reaction Ti(CH3CH(CH3)O)2* → Ti(CH3CH(CH3)O)* + CH3CH(CH3)O* on Si/Ti-terminated Ti5Si3(0001)
functional: r2SCAN+rVV10//rev-vdW-DF2
remark: the same calculation in rev-vdW-DF2 missed its lab check; run without spin, with rev-vdW-DF2's change with spin added; the program warned about an electronic state; the saddle has no imaginary mode on a rigid slab
forward activation barrier from the adsorbed reactant: 0.74 eV

the reaction CH3CH(CH3)OH* → CH3CH(CH3)O* + H* on Rh(111) precovered with 6.0 Cl per nm², 1.01 nm² cell
functional: optB88-vdW//rev-vdW-DF2
remark: the same calculation in rev-vdW-DF2 missed its lab check on clean surfaces' barriers
forward activation barrier from the adsorbed reactant: 1.20 eV
difference in gas-referenced transition-state energy between the covered and clean surfaces (covered − clean): 0.24 eV

reaction Al(CH3CH(CH2)CH3)3* → Al(CH3CH(CH2)CH3)2* + CH3CH(CH2)CH3* on Al-terminated RuAl(100) precovered with 1.9 (EtCp) per nm², 1.61 nm² surface supercell
functional: rev-vdW-DF2
remark: this method missed its lab check on clean surfaces' barriers; the layer rearranges into a lower form than its reference; counts from the reactant's rearranged layer; the top may be too high, as its layer is in a higher form than the reactant's; the search may have missed a lower arrangement of the layer
forward activation barrier from the adsorbed reactant: 0.73 eV

elementary step Mo(C$_6$H$_6$)(CO)$_3$(ads) → Mo(cyclo[CCHCHCHCHCH])(CO)$_3$(ads) + H(ads) on Mo(110) precovered with 1.7 C$_6$H$_6$ nm⁻², 1.75 nm² surface supercell
functional: RPBE//rev-vdW-DF2
remark: the barrier may be too high, as the path starts above the reactants' lowest state
forward activation barrier from the adsorbed reactant: 2.49 eV
E$_{TS}$ − E(gas-phase reactant): 0.15 eV

the reaction CH3CH2CHC* → CH3CHCHC* + H* on Mo/Si-terminated tetragonal MoSi2(110)
functional: optB88-vdW//rev-vdW-DF2
remark: the same calculation in rev-vdW-DF2 missed its lab check
forward activation barrier from the adsorbed reactant: 0.73 eV

splitting of surface-bound HCHO into surface-bound CH$_2$ and one oxygen adatom on ruthenium (0001) precovered with methylcyclopentadienyl at an areal density of 1.9 nm⁻², 1.59 nm² surface supercell
functional: optB88-vdW//rev-vdW-DF2
remark: the same calculation in rev-vdW-DF2 missed its lab check on clean surfaces' barriers
forward activation barrier from the adsorbed reactant: 0.72 eV
reverse reaction barrier with respect to separately adsorbed products: 1.72 eV

the reaction CHCCCHO* → CHCCCO* + H* on Ir(100)
functional: r2SCAN+rVV10//rev-vdW-DF2
remark: the same calculation in rev-vdW-DF2 missed its lab check
forward activation barrier from the adsorbed reactant: 0.79 eV

decomposition AlH(CH$_3$)$_2$I* → AlH(CH$_3$)I* + CH$_3$* on CuAl(001) in its η2 phase (Al/Cu-terminated, axes b < c < a)
functional: r2SCAN+rVV10//rev-vdW-DF2
remark: the same calculation in rev-vdW-DF2 missed its lab check; the saddle is mainly another motion than the bond's breaking
forward activation barrier from the adsorbed reactant: 0.77 eV

reaction Pt(CH3)(cod)* → Pt(cod)* + CH3* on Pt(111), cod: 1,5-cyclooctadiene
functional: RPBE//rev-vdW-DF2
forward activation barrier from the adsorbed reactant: 0.34 eV

the reaction SiFI3* → SiFI2* + I* on Co/Si-terminated CoSi2(110)
functional: RPBE//rev-vdW-DF2
remark: the reactant is unbound in this method, so this means little
forward activation barrier from the adsorbed reactant: 0.27 eV

dissociation of adsorbed TaF into adsorbed Ta and F on the Si-terminated TaSi$_2$(10$\bar{1}$2) surface precovered with 2.6 SiCl per nm², 1.53 nm² surface supercell
functional: RPBE//rev-vdW-DF2
forward activation barrier from the adsorbed reactant: 1.69 eV
reverse reaction barrier with respect to separately adsorbed products: 0.28 eV
difference in gas-referenced transition-state energy between the covered and clean surfaces (covered − clean): -0.01 eV

dissociation of adsorbed CNH$_2$ into CNH* and H* on Al-terminated ZrAl$_3$(110) (D0₂₃ structure)
functional: rev-vdW-DF2
remark: this method missed its lab check
forward activation barrier from the adsorbed reactant: 1.10 eV